DFT results

Task: estimate the HISS result for V_OH defect (one H inside an O vacancy) in a-In-Ga-Zn-O with In:Ga:Zn = 2:3:1 (Fermi level at the conduction-band minimum, relative to ½O2 and ½H2) (remark: a learned potential made the glass; not checked against measurements).
Answer: site-to-site standard deviation of the formation energy in charge state +1 0.48 eV

Q: What does HSE06 give for interstitial silicon (Si_i) diffusion in zincblende GaP (path: the lowest for long-range travel, charge 0) (remark: a rival form or path lies close; not checked against measurements)?
A: The volume of migration, defined as +∂Em/∂p is -4.6 Å³, the strain derivative of the migration barrier for biaxial strain in the (001) plane (tensile positive), minimum over orientations is 8 meV/%, the dE_m/dε for in-plane biaxial strain, (001) plane (ε > 0 in tension, max. over orientations) is 71 meV/%, the lower limit over orientations of the slope of hopping barrier versus tensile strain, uniaxial loading along [110] is -9 meV/% and the upper limit over orientations of the slope of hopping barrier versus tensile strain, uniaxial loading along [110] is 51 meV/%.

Q: What does r²SCAN+rVV10//rev-vdW-DF2 give for the reaction NiCp(NO)* + H* → Ni(NO)* + CpH* on Ni/Si-terminated NiSi(111) (remark: this method puts whole depositions too far uphill)?
A: The ΔE_rxn (species adsorbed separately) is -0.07 eV.

Q: What does r2SCAN give for P42/mnm SnO2 with [H_O] = 1.1×10²¹ cm⁻³ (2.08% of O sites) (periodic dopants in charge state q = 0, undoped lattice parameters from r2SCAN) (remark: not checked against measurements)?
A: The mean Δa/a0 (free cell) is 0.254 %, the lattice strain Δc/c₀ at zero stress is 0.344 %, the eigenstrain perpendicular to the c axis is 0.209 %, the dopant lattice expansion coefficient β = (Δa/a)/N is 2.21 Å³ and the calculated change in Eg due only to the lattice strain from the dopants is -0.092 eV.

Q: What does HSE06 on r²SCAN geometries give for an In atom (bonded to 6 O; 2.97 Å from the defect) at an O vacancy holding one H (charge +1; as H on metal; the missing O was bonded to 3 In; nearest metals In at 2.1 Å, In at 2.3 Å, In at 2.5 Å, In at 3.1 Å and In at 3.2 Å) in amorphous In-Zn oxide (In:Zn = 5:1) (remark: such values missed their lab check, which had only other elements; a learned potential made the glass)?
A: The ¹¹⁵In NMR quadrupolar coupling parameter C_Q is 209 MHz.

Q: What does PBEsol on r²SCAN geometries give for an Ru atom occupying an Ti site in amorphous Ti42Si8N50 (site-averaged) (remark: not checked against measurements; a learned potential made the glass)?
A: The formation energy of the substitutional atom, bulk Ru and Ti references is 2.78 eV.

Q: What does r²SCAN+rVV10 with PBEsol's Born charges and ε∞ give for Hf-substituted Ruddlesden-Popper Sr2TiO4 (1 Hf on Ti sites per 4 f.u.) (stress-free, space group P4/m, the ideal Ruddlesden-Popper cell's axes a ≤ b, single domain at 0 K and fixed strain) (remark: this method missed its lab check)?
A: The b-axis relative permittivity between −1 and +1 MV/cm is 70.3, the induced polarisation along the b axis at 1 MV/cm is 6.14 μC cm⁻² and the dielectric energy density at an applied field of 1 MV/cm in the b direction is 2.84 J/cm³.

Q: What does BEEF-vdW on rev-vdW-DF2 geometries give for an ordered monolayer of the carboxylic acid C19H38O2 (R-COOH → RCOO* + ½ H2, R = octadecyl) on bare (111)-oriented copper surface (4.55 molecules/nm², 1 per cell) (remark: not checked against measurements)?
A: The reaction energy per molecule relative to the uncoated surface and gas-phase molecules (negative = favorable) is -1.46 eV and the work function of the unfunctionalized surface is 4.98 eV.

Task: estimate the scalar-relativistic r²SCAN result for an isolated neutral K–As atom pair (energies in the center-of-mass system, collision at zero impact parameter, lowest state found) (remark: not checked against measurements).
Answer: classical turning point at 1 eV 2.172 Å, classical turning point at 3 eV 1.938 Å, classical turning point at 10 eV 1.598 Å, classical turning point at 30 eV 1.318 Å, classical turning point at 100 eV 1.028 Å and classical turning point at 300 eV 0.760 Å

Q: What does HSE06 on r²SCAN geometries give for a Zn atom (bonded to 4 O; 3.77 Å from the defect) at interstitial H (charge -1; as H on metal; nearest metals Ga at 1.7 Å, Zn at 1.9 Å, Ga at 2.4 Å, Ga at 2.6 Å and Ga at 3.2 Å) in a-InGaZnO4 (cooling rate 3 K/ps) (remark: such values missed their lab check; a learned potential made the glass; usually not the lowest form at this charge)?
A: The electric quadrupole interaction constant C_Q(⁶⁷Zn) is 15.3 MHz.

Q: What does r2SCAN give for a Si dangling bond (backed by three O) near the interface of SiO2 on Si(001) (model 3) (3.6 Å into the amorphous SiO2 from interface 2, total charge 0, reaction: Si-H + HF → Si-F + H2) (remark: one path at one site in one model; not checked against measurements)?
A: The ΔE = E_final − E_initial is -0.95 eV.

Task: estimate the rev-vdW-DF2 result for N(CH3)3 adsorbed on the Ir(111) surface.
Answer: closest N(ads)–Ir(surf) contact 2.26 Å and r(C–N) within the adsorbate 1.49 Å

Q: What does r²SCAN+rVV10 give for one adsorbed Pd atom on the bare (100) surface of TiN (remark: the program warned about an electronic state)?
A: The shortest interatomic distance to N at the equilibrium adsorption site (lowest in energy) is 2.01 Å, the adatom height at the lowest-energy site, relative to the outermost atom of the clean surface is 1.90 Å, the Bader charge in the ground-state adsorption site is -0.32 e and the size of the adatom's Hirshfeld spin moment at its lowest-energy binding site is 0.10 Bohr magnetons.

Task: estimate the ωB97M-V/C-PCM//B3LYP-D4 result for the aqueous cleavage of the Si-O bond of SiF3-OSi(OH)F2 (a cluster model of SiO2) by HF (3 further explicit waters, etchant at 1 mol/L, associative path) (remark: this method missed its lab check; the change with temperature is unreliable).
Answer: log10 of the pseudo-first-order Eyring rate constant per bond in s⁻¹ at 80 °C and 1 mol/L etchant 6.9

Task: estimate the HISS result for Sn on Zn's site in zinc-blende ZnS [F-43m] (net spin 0 μB at charge +2 and 1 μB at charge +1) (remark: such values missed their lab check).
Answer: FWHM at 0 K of the luminescence from electron capture by a centre of charge +2 0.40 eV and 0 K emission peak width (FWHM) for capture of a VBM hole by the +1 charge state 0.37 eV

Task: estimate the r²SCAN with semicore states result for a Zn atom (bonded to 4 O at 1.93 to 2.11 Å) in a-In–Ga–Zn–O with cation ratio In:Ga:Zn = 5:1:6 (sample 2, generated by quenching, no defect introduced) (remark: such values missed their lab check; a learned potential made the glass).
Answer: electric quadrupole interaction constant C_Q(⁶⁷Zn) -22.8 MHz

Q: What does r2SCAN give for V_O in a-In-Ga-Zn-O (In:Ga:Zn = 4:2:3) (simulation cell of 168 atoms, sample ID 5) (remark: a learned potential made the glass; not checked against measurements)?
A: The long-range migration barrier from the lowest-energy site, charge state +2 is 1.45 eV.

Task: estimate the r²SCAN+rVV10 result for CH2F2 adsorbed on α-cristobalite SiO2(101) with 2.4 OSiMe3 and 2.4 OH per nm² (coverage 0.61 per nm², intact) (remark: one of several forms of this termination).
Answer: net atoms-in-molecules (Bader) charge on the adsorbate -0.02 e and adsorption-induced change in vacuum level, ΔE_vac 0.15 eV

Q: What does ωB97M-V//ωB97X-D3(BJ) give for the gas-phase dissociation BMe2(CH2tBu)⁺ → BMe2⁺ + CH2tBu (remark: not checked against measurements)?
A: The energy of dissociation at 0 K is 1.11 eV.

Task: estimate the scalar-relativistic MP2 result for an isolated neutral Zn–Sr atom pair (lowest potential curve found, separated-atom asymptote set to zero) (remark: not checked against measurements).
Answer: potential energy of interaction with the atoms 0.9 Å apart 199.8 eV, potential energy of interaction with the atoms 1 Å apart 127.5 eV, potential energy of interaction with the atoms 1.1 Å apart 83.78 eV, potential energy of interaction with the atoms 1.2 Å apart 56.25 eV, potential energy of interaction with the atoms 1.8 Å apart 8.329 eV and potential energy of interaction with the atoms 2 Å apart 5.054 eV

Task: estimate the ωB97M-V/SMD//B3LYP-D4 result for aqueous-phase scission of the scandium–oxygen bond in Sc(OH)2(H2O)-OSc(OH)2(H2O) (a molecular model for Sc2O3) by HCl (explicit solvation by 3 extra waters, 1 molar etchant in preassociated form, bond from metal to entering group formed first) (remark: this method missed its lab check; the metal has fewer neighbors than in many solids, so may react far more easily than its film; the metal may hold too few waters; ωB97M-V's barriers on metals are below measured ones; forms with a further bridge, which can be much lower, were left out).
Answer: gas-phase electronic component of the free-energy barrier at 25 °C 49.3 kJ mol⁻¹, continuum solvation component of the Gibbs free energy barrier at 25 °C 18.5 kJ mol⁻¹, zero-point energy contribution to the Gibbs free energy of activation at 25 °C -0.5 kJ mol⁻¹, ΔH_therm contribution to ΔG‡(25 °C) -4.8 kJ mol⁻¹ and entropic barrier −TΔS‡ at 25 °C 8.3 kJ mol⁻¹

Q: What does PBE0-D3(BJ)//ωB97X-D3(BJ) give for the gas-phase dissociation SiMeBr2 → SiMeBr + Br (remark: not checked against measurements)?
A: The energy required to break the bond at T = 0 K is 2.86 eV.

Q: What does r2SCAN give for a Zn atom (bonded to 4 O; 3.64 Å from the defect) at interstitial H (charge +1; as a hydroxyl; nearest metals Zn at 2.4 Å, Zn at 2.6 Å, Zn at 2.6 Å, Zn at 2.6 Å and Zn at 2.7 Å) in a-InZnO (In:Zn = 1:2) (remark: not checked against measurements; a learned potential made the glass; the structure isn't a minimum in HSE06; without the cell's charged background, about 0.2 eV higher per unit of positive charge; with the core hole its sign may differ)?
A: The Zn 1s binding energy shift without final-state effects, relative to the Zn average in the defect-free film is -0.29 eV and the initial-state zinc 1s core-electron binding energy minus that of the same atom without the defect is -0.12 eV.

Q: What does PBEsol on r²SCAN+rVV10 geometries give for a free-standing (111) film of 5 cation layers cut from polar orthorhombic (Pca21) Hf0.5Zr0.5O2 (polar axis c, Hf and Zr in alternate planes, at -3% biaxial strain, with 1 × (OH⁻ added on the positive face and H⁺ added on the negative face) per 43 Å² cell) (remark: not checked against measurements; rough, as the bare film leaves this phase)?
A: The reaction energy ΔE per +/− charge pair deposited on the surfaces of the adsorbate-free slab, with H2O as reactant (negative if downhill) is -1.559 eV.